Computed values

## Y4C7 (P2_1/c)
DFT (r2SCAN) results
mean on site force constant (Y): 166 N/m
mean on site force constant (C): 412 N/m

## Ba4CuSb3O12 (Im-3m)
DFT (r2SCAN) results
mean on site force constant (Ba): 104 N/m
mean on site force constant (Cu): 53 N/m
mean on site force constant (Sb): 494 N/m
mean on site force constant (O): 146 N/m

## olivine-type Ca2GeS4
r²SCAN+rVV10 results
mean on site force constant (Ca): 88 N/m
mean on site force constant (Ge): 268 N/m
mean on site force constant (S): 126 N/m

## Sc3GaO6 (R-3)
DFT (r2SCAN) results
mean on site force constant (Sc): 271 N/m
mean on site force constant (Ga): 275 N/m
mean on site force constant (O): 204 N/m

## Y3NbO7 (C222_1)
DFT (r2SCAN) results
mean on site force constant (Y): 214 N/m
mean on site force constant (Nb): 464 N/m
mean on site force constant (O): 191 N/m

## MgP2 (P4_32_12)
DFT (r2SCAN) results
mean on site force constant (Mg): 96 N/m
mean on site force constant (P): 187 N/m

## CuGaTe2 (R3m)
r²SCAN+rVV10 results
mean on site force constant (Cu): 79 N/m
mean on site force constant (Ga): 111 N/m
mean on site force constant (Te): 125 N/m

## Mn3Al2Si3O12 garnet
r²SCAN+U results
mean on site force constant (Mn): 121 N/m
mean on site force constant (Al): 315 N/m
mean on site force constant (Si): 711 N/m
mean on site force constant (O): 304 N/m

## Ba2Ca2P2O (I4/mmm)
r²SCAN+rVV10 results
mean on site force constant (Ba): 66 N/m
mean on site force constant (Ca): 106 N/m
mean on site force constant (P): 70 N/m
mean on site force constant (O): 115 N/m

## α-LiFe5O8
r²SCAN+U results
mean on site force constant (Li): 54 N/m
mean on site force constant (Fe): 276 N/m
mean on site force constant (O): 204 N/m

## Li5GaS4 (P2_1/m)
DFT (r2SCAN) results
mean on site force constant (Li): 40 N/m
mean on site force constant (Ga): 193 N/m
mean on site force constant (S): 112 N/m

## BaGa2Te2S2 (Cccm)
r²SCAN+rVV10 results
mean on site force constant (Ba): 56 N/m
mean on site force constant (Ga): 154 N/m
mean on site force constant (Te): 108 N/m
mean on site force constant (S): 113 N/m

## Rb2SrP2O6 (C2/m)
DFT (r2SCAN) results
mean on site force constant (Rb): 39 N/m
mean on site force constant (Sr): 131 N/m
mean on site force constant (P): 906 N/m
mean on site force constant (O): 300 N/m

## CaAu (Cmcm)
DFT (r2SCAN) results
mean on site force constant (Ca): 58 N/m
mean on site force constant (Au): 58 N/m

## Ba4CaTe5 (R-3m)
r²SCAN+rVV10 results
mean on site force constant (Ba): 62 N/m
mean on site force constant (Ca): 48 N/m
mean on site force constant (Te): 58 N/m

## NaSr2AlP3 (C2/m)
DFT (r2SCAN) results
mean on site force constant (Na): 38 N/m
mean on site force constant (Sr): 72 N/m
mean on site force constant (Al): 159 N/m
mean on site force constant (P): 116 N/m

## MoO2 (R3m)
r²SCAN+U+rVV10 results
mean on site force constant (Mo): 665 N/m
mean on site force constant (O): 274 N/m

## Cr2TeO6 (P4_2/mnm)
r²SCAN+U results
mean on site force constant (Cr): 368 N/m
mean on site force constant (Te): 697 N/m
mean on site force constant (O): 267 N/m

## YVF5 (C2/c)
r²SCAN+U results
mean on site force constant (Y): 270 N/m
mean on site force constant (V): 265 N/m
mean on site force constant (F): 113 N/m

## inverse trirutile Cr2WO6 (P4_2/mnm)
r²SCAN+U results
mean on site force constant (Cr): 345 N/m
mean on site force constant (W): 563 N/m
mean on site force constant (O): 255 N/m

## LiNbO3-type NiTiO3
r²SCAN+U results
mean on site force constant (Ni): 195 N/m
mean on site force constant (Ti): 354 N/m
mean on site force constant (O): 212 N/m

## K3NbS4 (Pnma)
r²SCAN+rVV10 results
mean on site force constant (K): 29 N/m
mean on site force constant (Nb): 430 N/m
mean on site force constant (S): 121 N/m

## hexagonal NiSe (P6_3/mmc)
DFT (r2SCAN) results
mean on site force constant (Ni): 90 N/m
mean on site force constant (Se): 118 N/m

## KFe(HPO3)2 (P63mc)
r²SCAN+U results
mean on site force constant (K): 29 N/m
mean on site force constant (Fe): 253 N/m
mean on site force constant (H): 165 N/m
mean on site force constant (P): 964 N/m
mean on site force constant (O): 333 N/m